First-principles data

Q: What does r²SCAN give for a Sn4GeSe5(100) slab [No. 79] (13.9 Å film)?
A: The conduction band minimum below the vacuum level is 3.77 eV.

Q: What does r²SCAN give for tellurium on the selenium site (Te_{Se}) (next to 1 Ca and 3 Mo) in Mo6CaSe8 [No. 148] (1 in 16)?
A: The a is 9.618 angstrom, the c lattice constant is 12.06 angstrom, the ⟨d⟩ from the doped site to its 4 NNs is 2.747 angstrom and the relative change in volume per atom is 1.354 %.

Task: estimate the HSE12s result for a neutral hafnium antisite on the zirconium site (Hf_{Zr}) (next to 2 C and 4 N) in Zr3Hf3CN3 [No. 1] (30-atom cell).
Answer: density of electronic states g(E) within roughly 0.4 eV on either side of the Fermi level 0.423 states/eV per atom

Q: What does r²SCAN give for a Pt2BaAs2(100) slab [No. 139] (4.5 Å film)?
A: The specific surface energy is 0.85 J/m2.